Simulation summary

HfN (No. 225), Be diffusion by exchange with a vacancy, on Hf's site, paired with a vacancy of Hf, rich limits set by the pure elements or spontaneous vacancies, ignoring other compounds / RPBE on r²SCAN geometries (remark: the same calculation in r2SCAN missed its lab check; diffusion in real samples may be far faster) / Ea for diffusion, equilibrium cv, Hf-rich 3.65 eV / Ea for diffusion, equilibrium cv, N-rich 2.88 eV
RuTi (No. 221), Y diffusion by exchange with a vacancy, on Ti's site, paired with a vacancy of Ti, rich limits set by the pure elements or spontaneous vacancies, ignoring other compounds / RPBE on r²SCAN geometries (remark: the same calculation in r2SCAN missed its lab check; an upper bound; diffusion in real samples may be far faster) / Ea for diffusion, equilibrium cv, Ru-rich 4.16 eV / Ea for diffusion, equilibrium cv, Ti-rich 5.64 eV
TaSi2 (No. 180), Nb diffusion by exchange with a vacancy, on Ta's site, paired with a vacancy of Ta, rich limits set by the pure elements or spontaneous vacancies, ignoring other compounds / PBEsol on r²SCAN geometries (remark: the same calculation in r2SCAN missed its lab check; an upper bound; diffusion in real samples may be far faster) / Ea for diffusion, equilibrium cv, Ta-rich 8.85 eV / Ea for diffusion, equilibrium cv, Si-rich 7.10 eV
Ta2C (P-3m1), Hf migration by the vacancy mechanism, on Ta's site, paired with a vacancy of Ta, rich limits set by the pure elements or spontaneous vacancies, ignoring other compounds / RPBE on r²SCAN geometries (remark: the same calculation in r2SCAN missed its lab check; diffusion in real samples may be far faster) / Ea for diffusion, equilibrium cv, Ta-rich 8.30 eV / Ea for diffusion, equilibrium cv, C-rich 7.31 eV
Ta2AlC (No. 194), Y diffusion by exchange with a vacancy, starting from Y on Al's site and a vacancy of Al, whose lowest pair has Y moved to Ta's site / PBEsol on r²SCAN geometries (remark: the same calculation in r2SCAN missed its lab check; an upper bound; diffusion in real samples may be far faster) / Q with thermal equilibrium vacancies (relative to bulk Al) 3.79 eV
TiSi (No. 62), Co diffusion by exchange with a vacancy, on Si's site, paired with a vacancy of Si, axes b < c < a, rich limits set by the pure elements or spontaneous vacancies, ignoring other compounds / PBEsol on r²SCAN geometries (remark: the same calculation in r2SCAN missed its lab check; diffusion in real samples may be far faster) / Ea for diffusion, equilibrium cv, Ti-rich 3.77 eV / Ea for diffusion, equilibrium cv, Si-rich 5.47 eV
Cu (Fm-3m), Os migration by the vacancy mechanism, on Cu's site, paired with a vacancy of Cu / RPBE on r²SCAN geometries (remark: the same calculation in r2SCAN missed its lab check on differences between solutes) / activation energy of diffusion with equilibrium vacancies 2.39 eV / activation energy of diffusion at a fixed vacancy concentration 1.43 eV
RuSi (No. 221), Hf diffusion by exchange with a vacancy, on Ru's site, paired with a vacancy of Ru, rich limits set by the pure elements or spontaneous vacancies, ignoring other compounds / RPBE on r²SCAN geometries (remark: the same calculation in r2SCAN missed its lab check; may not be converged with the cell's size; an upper bound; diffusion in real samples may be far faster) / Ea for diffusion, equilibrium cv, Ru-rich 3.96 eV / Ea for diffusion, equilibrium cv, Si-rich 3.49 eV